Simulation summary

formula	symmetry	functional	theoretical E_g [eV]
cupric oxide	P63mc	PBEsol+DMFT	3.06